Calculated properties

formula  symmetry  case  functional  result
Al4N2PSb  Pm, no. 6  uniaxial ε_[001] = +1.5%, ε_⊥ = 0  SevenNet-0 (machine-learned potential)  energy relative to the unstrained cell 1.452 meV/atom; uniaxial stress, positive in tension 1.813 GPa
SnGeO4  I-4m2  +2% biaxial strain in the (001) plane  PBEsol  energy relative to the unstrained cell 6.596 meV/atom; mean in-plane stress, positive in tension 4.501 GPa
AlCsSeS  Ama2, no. 40  +0.5% [001] uniaxial strain  PBEsol  energy relative to the unstrained cell 0.030 meV/atom; uniaxial stress, positive in tension 0.055 GPa
beta-PtO2  Pnnm, no. 58  -4.5% [001] uniaxial strain  AM05  energy relative to the unstrained cell 23.75 meV/atom; uniaxial stress, positive in tension -15.02 GPa
InAlP2  I-42d  +1.5% biaxial strain in the (001) plane  PET-OMat-S (machine-learned potential)  energy relative to the unstrained cell 3.362 meV/atom; mean in-plane stress, positive in tension 1.518 GPa
ZnMg2N2  I4/mmm, no. 139  -2% [100] uniaxial strain  TM  energy relative to the unstrained cell 4.038 meV/atom; uniaxial stress, positive in tension -5.294 GPa
LiNbO3-type ZnSnO3  R3c  +2% biaxial strain in the (11-20) plane  PET-OMAD-S+D3(BJ) (machine-learned potential)  energy relative to the unstrained cell 7.459 meV/atom; mean in-plane stress, positive in tension 5.231 GPa
CrB-type TaB  -  +1.6% (001) biaxial strain, out-of-plane dimension fixed  MACE-MPA-0 (machine-learned potential)  energy relative to the unstrained cell 14.63 meV/atom; mean in-plane stress, positive in tension 12.33 GPa
Si7C  P-4m2  +1% biaxial strain in the (001) plane, other dimensions held  MS1  energy relative to the unstrained cell 2.740 meV/atom; mean in-plane stress, positive in tension 2.549 GPa
Al3P2As  I-4m2, no. 119  biaxial ε_∥ = +0.5%, (001) plane  Hartree-Fock  energy relative to the unstrained cell 0.265 meV/atom; mean in-plane stress, positive in tension 0.790 GPa
Ga2Se2S  Cm  -4.5% biaxial strain in the (100) plane, other dimensions held  PET-OMAD-S+D3(BJ) (machine-learned potential)  energy relative to the unstrained cell 46.49 meV/atom; mean in-plane stress, positive in tension -8.772 GPa
PbSi2CGe2  P3m1, no. 156  biaxial ε_∥ = +3%, (11-20) plane  HISS  energy relative to the unstrained cell 23.64 meV/atom; mean in-plane stress, positive in tension 6.054 GPa
orthorhombic BeSiN2  Pna21, no. 33  +1.6% (001) biaxial strain, out-of-plane dimension fixed  PET-OMat-S (machine-learned potential)  energy relative to the unstrained cell 8.002 meV/atom; mean in-plane stress, positive in tension 9.082 GPa
InAg2NaCl6  R3, no. 146  -4.5% (0001) biaxial strain, out-of-plane dimension fixed  r²SCAN  energy relative to the unstrained cell 28.55 meV/atom; mean in-plane stress, positive in tension -4.643 GPa
PtTiSi  F-43m, no. 216  biaxial ε_∥ = +1%, (110) plane  PBEsol  energy relative to the unstrained cell 2.915 meV/atom; mean in-plane stress, positive in tension 2.986 GPa
Zn3CdSe4  P-4m2, no. 115  +1.5% (110) biaxial strain, out-of-plane dimension fixed  CHGNet 0.3.0 (machine-learned potential)  energy relative to the unstrained cell 3.475 meV/atom; mean in-plane stress, positive in tension 1.442 GPa